Simulation summary

At the PET-OMat-S (machine-learned potential) level, the (0 0 1) face of Ba5As2 (C2/c, No. 15) (film 12.9 angstroms in thickness) shows a surface energy σ of 0.35 J/m². According to PBEsol, the (1 0 0) face of FeRhCu2 (I-4m2, No. 119) (film 7.3 angstroms in thickness) has a surface energy σ of 2.29 J/m². According to r2SCAN+SOC, the (010) surface of GeSi3C3Sn (Amm2) (13.8 Å film) has a surface energy σ of 1.54 J/m². According to HSE12, the (10-10) face of RuCoCu (P-3m1, No. 164) (film 8.9 angstroms in thickness) (remark: doubtful: it includes the strain energy of another functional's geometry) has a surface energy σ of 2.11 J/m². At the PBEsol level, the (0 1 0) face of Ca2VO4 (Pbam, No. 55) (film 4.6 angstroms in thickness) shows a surface energy σ of 1.41 J/m². At the r2SCAN+SOC level, the (1 0 1) face of SrRh2Sn2 (I4/mmm, No. 139) (film 8.2 angstroms in thickness) shows a surface energy σ of 1.17 J/m². According to r²SCAN, the (11-20) face of Ga2AlBAs4 (R3m, No. 160) (film 3.9 angstroms in thickness) has a surface energy σ of 0.49 J/m². According to HISS, the (11-20) face of IrCo (P-6m2, No. 187) (film 6.6 angstroms in thickness) (remark: doubtful: it includes the strain energy of another functional's geometry) has a surface energy σ of 1.36 J/m². At the HSE06 level, the (1 0 0) face of NbMo2Al8 (C2/m, No. 12) (film 4.5 angstroms in thickness) (remark: doubtful: it includes the strain energy of another functional's geometry) shows a surface energy σ of 2.19 J/m². At the SOGGA level, the (0 1 0) face of Ti5TaN6 (C2/m, No. 12) (film 13.5 angstroms in thickness) (remark: doubtful: it includes the strain energy of another functional's geometry) shows a surface energy σ of 2.85 J/m². According to r²SCAN, the (1 1 0) face of cubic Cs2NaAlF6 (film 6.1 angstroms in thickness) has a surface energy σ of 0.40 J/m². According to r²SCAN, the (11-20) face of BeZn3S2Se2 (R3m, No. 160) (film 7.6 angstroms in thickness) has a surface energy σ of 0.46 J/m². According to PBEsol+SOC, the (100) surface of UBC (Cmcm) (7.2 Å film) (remark: doubtful: it includes the strain energy of another functional's geometry) has a surface energy σ of 2.94 J/m². According to LDA, the (1 1 0) face of Sc3Zn2In (P4/mmm, No. 123) (film 11.7 angstroms in thickness) (remark: doubtful: it includes the strain energy of another functional's geometry) has a surface energy σ of 1.51 J/m². According to MS1, the (0 1 0) face of Ag2In (Pnma, No. 62) (film 6.3 angstroms in thickness) (remark: doubtful: it includes the strain energy of another functional's geometry) has a surface energy σ of 0.82 J/m². According to PET-OMat-S (machine-learned potential), the (10-10) face of FeAl6Ge2 (P-62m, No. 189) (film 11.7 angstroms in thickness) has a surface energy σ of 0.61 J/m². According to LDA, the (1 1 0) face of B3 lithium chloride (film 7.7 angstroms in thickness) has a surface energy σ of 0.33 J/m². According to MS-PBEl, the (1 1 0) face of NbWMo2 (F-43m, No. 216) (film 4.5 angstroms in thickness) (remark: doubtful: it includes the strain energy of another functional's geometry) has a surface energy σ of 2.92 J/m². According to TM, the (0 1 0) face of Hf2TiMoN2 (Amm2, No. 38) (film 7.5 angstroms in thickness) (remark: doubtful: it includes the strain energy of another functional's geometry) has a surface energy σ of 2.93 J/m². At the HSE06 level, the (11-20) surface of Sc4Ir3Ag (R-3m) (11.4 Å film) (remark: doubtful: it includes the strain energy of another functional's geometry) shows a surface energy σ of 1.62 J/m². According to PET-OMAD-S (machine-learned potential), the (1 1 0) face of MgZrPd2 (P4/mmm, No. 123) (film 9.1 angstroms in thickness) has a surface energy σ of 1.30 J/m². According to r²SCAN, the (11-20) face of ordered K0.8Na0.2At (R-3m, No. 166) (film 10.0 angstroms in thickness) has a surface energy σ of 0.18 J/m². According to PET-MAD-S 1.6 (machine-learned potential), the (11-20) surface of BaSrF2 (R-3m) (6.6 Å film) has a surface energy σ of 0.41 J/m². At the r²SCAN level, the (10-10) face of PdNiIn3 (P-3m1, No. 164) (film 11.5 angstroms in thickness) shows a surface energy σ of 1.25 J/m². At the MS-PBEl level, the (0 1 0) face of Sc3SiSe2 (Immm, No. 71) (film 10.8 angstroms in thickness) (remark: doubtful: it includes the strain energy of another functional's geometry) shows a surface energy σ of 0.53 J/m². According to PBEsol, the (11-20) face of ordered In0.8Al0.2As0.6Sb0.4 (R3m, No. 160) (film 4.4 angstroms in thickness) has a surface energy σ of 0.40 J/m². At the HSE06 level, the (10-10) face of NbIrIn (P-62m, No. 189) (film 13.3 angstroms in thickness) (remark: doubtful: it includes the strain energy of another functional's geometry) shows a surface energy σ of 2.16 J/m². At the PBEsol level, the (1 1 0) face of tetrataenite (FeNi) (film 10.5 angstroms in thickness) shows a surface energy σ of 2.78 J/m². At the PET-MAD-S 1.6 (machine-learned potential) level, the (0 0 1) face of Ta2Pd (P4/nmm, No. 129) (film 9.3 angstroms in thickness) shows a surface energy σ of 3.10 J/m². According to HSE06, the (11-20) surface of Zr2BTe (P63/mmc) (7.2 Å film) (remark: doubtful: it includes the strain energy of another functional's geometry) has a surface energy σ of 1.83 J/m². According to PBEsol, the (1 0 0) face of MgAuZn2 (I-4m2, No. 119) (film 8.1 angstroms in thickness) has a surface energy σ of 1.05 J/m². At the SCAN+rVV10 level, the (0 1 0) face of ScIn2N3 (Immm, No. 71) (film 4.6 angstroms in thickness) (remark: doubtful: it includes the strain energy of another functional's geometry) shows a surface energy σ of 1.15 J/m².